Calculated properties

Crystal; Case; Method; Remark; Result
clean Ru(0001); reaction Et2S → C2H5S* + C2H5* (Et2S = diethyl sulfide), in-plane cell area 1.01 nm²; optB88-vdW//r²SCAN+rVV10; not checked against measurements; energy of the adsorbed products relative to the separated reactants -2.52 eV
(001)-(2×1) surface of Si, clean away from the reaction site; "reaction CH2* → CH* + H* (decomposition of an adsorbed fragment; the group's H moves to a surface Si atom that is two bonds from its site) bridging the two atoms of one dimer (Si and Si), in-plane supercell area 2.36 nm²"; RPBE//r²SCAN+rVV10; not checked against measurements; reaction energy (ΔE_rxn) 0.67 eV